Calculated properties

Q: What does harmonic transition-state theory on rev-vdW-DF2 give for the reaction HI* → H* + I* on Si-terminated PtSi(011) (axes b < a < c) precovered with 6.3 I per nm² (1.58 nm² surface supercell) (remark: this method missed its lab check on clean surfaces' barriers; the surface itself rearranges)?
A: The log10 of the forward rate constant in s⁻¹ at 200 °C is 3.5, the log10 of the forward rate constant in s⁻¹ at 300 °C is 4.9, the log10 of the forward rate constant in s⁻¹ at 400 °C is 5.9, the lg(k_rev/s⁻¹) at 300 °C, site-normalised, unit coverages is 6.7 and the log10(reaction probability per collision from the gas) at 300 °C, site blocking by the layer ignored is -7.7.

Q: What does r²SCAN+rVV10 give for the reaction Si-O + HCl → Si-Cl + H-O of one molecule with one Si-O bond in amorphous SiOₓ with x = 1.75 (modelled as Si40O70) (at one 1.65 Å bond picked for a low transition state, with the attacked Si bonded to 3 O and 1 Si, and the leaving O to 2 Si at an angle of 146° to the bond) (remark: this method missed its lab check on reaction energies; the glass is a bond-switching model)?
A: The energy of reaction from the separated gas molecule and glass, negative when energetically favored is -0.12 eV.

Task: estimate the optB88-vdW on rev-vdW-DF2 geometries result for an ordered monolayer of the amine C4H11N (R-NH2 → RNH2*, R = butyl) on bare β-Mo2N(001) (5.54 molecules per nm², 1 per cell) (remark: this kind of calculation missed its lab check; r2SCAN+rVV10's magnetism here may be an artefact; such changes were mostly too negative; noisy by about 0.05 eV; its size may be too small, as electrons can leak through the layer).
Answer: work function change upon coating -2.53 eV

Q: What does hybrid DFT (HSE06) give for the Zr–H complex (Zr(Al)–H(i)) in wurtzite AlN (charge -1, spin 1/2, about Cs symmetry, nucleus: N with 4 Al at 1.83 to 1.92 Å, 3.63 Å from the atom with the most spin)?
A: The p-projected spin magnetization within the atom's PAW sphere is 0.009 electrons.

Q: What does PBEsol ΔSCF on r²SCAN+rVV10 geometries give for a C atom (in C4H10AlO; bonded to H, O and 2 C) of the adsorbed product of the step AlMe2(OiPr) → AlMe(OiPr)* + Me* on Ge(100)-p(2×2) (clean, buckled dimers) (surface coverage 0.78 nm⁻²) (remark: its lab check passed, but had no case like this; the product may have lower forms; less sure, as electrons probably drifted into a level that the hole pulls down)?
A: The C 1s binding energy (referenced to the vacuum level of the adsorbate-free surface, calibrated to one measured line) is 291.67 eV.

Task: estimate the r²SCAN+rVV10 result for the band of the Si-O stretch of OH bonded to Si (one mode per cell) at the reacting site after the step O-H* + Ru(EtCp)(dmpd) → O-Ru(EtCp)* + Hdmpd (dmpd = 2,4-dimethylpentadienyl) on α-cristobalite SiO2(101) with 4.9 single silanols per nm² (1.6 nm² cell) (remark: not checked against measurements; the product may have lower forms).
Answer: IR intensity per cell with the field normal to the surface 55 km/mol

Task: estimate the r²SCAN ΔSCF on r²SCAN+rVV10 geometries result for a surface Ti atom (bonded to 5 O, and to O of the adsorbate; 0.8 Å below the adsorbate-free surface's top heavy atom) beside adsorbed atomic O on clean anatase TiO2(101) (surface coverage 0.86 nm⁻²) (remark: less sure for a transition metal in a compound).
Answer: binding energy offset of the titanium 2p3/2 photoemission peak from the substrate's own peak -0.15 eV, initial-state contribution to the substrate-referenced titanium 2p3/2 binding-energy shift -0.26 eV and final-state term of ΔEB(Ti 2p3/2) relative to the substrate peak 0.11 eV

Task: estimate the RPBE-D3(0) on r²SCAN+rVV10 geometries result for one fluorine atom on free-standing monolayer hexagonal BN with a Stone–Wales defect (site reached on arriving from below, the relaxed defect's two sides being inequivalent and one designated upper) (remark: the atom heals the defect).
Answer: net magnetic moment 1 μB

Task: estimate the r²SCAN+rVV10//rev-vdW-DF2 result for C2H5 on Ru(0001) in the presence of preadsorbed acac (2.5 ligands/nm²) (1.59 nm² cell, acac: acetylacetonate) (remark: the same calculation in rev-vdW-DF2 missed its lab check on clean surfaces).
Answer: E_f (vs. CH4(g), H2(g)) 1.32 eV

Task: estimate the rev-vdW-DF2//r²SCAN+rVV10 result for EtSH adsorbed on bare amorphous HfO2 (coverage 0.84 per nm², reacted: split into C2H5S (on Hf) and H (on O), 1 S-H bond opened) (remark: not checked against measurements; one small patch, and a learned potential made the glass; other products may be lower).
Answer: reactive adsorption energy from the gas (negative if exothermic) -1.85 eV

Q: What does DFT (r2SCAN) give for wurtzite-type GaN with calcium substituted on 8.33% and silicon on 8.33% of the cation sites ((0001)-oriented film at +2% epitaxial strain, biaxial, one Ga40Ca4Si4N48 special quasirandom structure, uniform switching through the hexagonal layered (h-BN-type) phase) (remark: not checked against measurements)?
A: The polarization reversal barrier is 449.2 meV per formula unit, the energy of the switched state relative to the initial state, with the dopant sites unchanged is 1.4 meV per formula unit and the ½ΔP on switching, c-axis component is 124.6 μC cm⁻².

Q: What does binary-encounter-Bethe (BEB) theory on G0W0 levels//ωB97X-D3(BJ) give for gaseous TiCp(OH) (name: (cyclopentadienyl)(hydroxo)titanium) (remark: not checked against measurements)?
A: The electron-impact total ionization cross section (TICS) at 8 eV is 0.274 Å², the electron-impact total ionization cross section (TICS) at 10 eV is 0.928 Å², the electron-impact total ionization cross section (TICS) at 12 eV is 2.02 Å², the electron-impact total ionization cross section (TICS) at 15 eV is 4.14 Å², the electron-impact total ionization cross section (TICS) at 20 eV is 7.95 Å² and the electron-impact total ionization cross section (TICS) at 30 eV is 13.3 Å².

Task: estimate the RPBE//r²SCAN+rVV10 result for the reaction Si-H* + SiH3(NiPr2) → Si-SiH3* + HNiPr2 (ligand exchange on a hydrogen-ended surface) on H-passivated Si(110), one H per top Si (surface cell area 1.25 nm²) (remark: not checked against measurements).
Answer: Ea from the adsorbed state 1.41 eV, TS energy vs. separated reactants 1.70 eV, reverse activation barrier measured from the adsorbed final state 1.27 eV and effective energy barrier including the desorption step (largest climb from any state to any later state) 1.70 eV

Q: What does DFT (r2SCAN) give for an extra Bi atom in amorphous Ta50C25N25 (relaxed from the largest voids, mean over sites) (remark: this method missed its lab check; a learned potential made the glass; other atoms move most in some hops; an estimate, as the glass settled further at some sites; single hops understate the barrier to diffusion)?
A: The E_sol(TS) of the lowest-barrier hop, ref. bulk Bi is 6.53 eV.

Task: estimate the r²SCAN+rVV10 on r²SCAN geometries result for Co interstitial in a-TiSi2O6 (EF = (E_VBM + E_CBM)/2) (remark: not checked against measurements; a learned potential made the glass).
Answer: charge state with the lowest formation energy 2 e

Task: estimate the PBEsol on r²SCAN geometries result for vacancy-mediated migration of Fe in MoC (space group P-6m2) (occupying the Mo lattice site, associated with a missing Mo atom) (remark: not checked against measurements).
Answer: solute–vacancy binding enthalpy at 0 K (positive when the pair is bound) 0.13 eV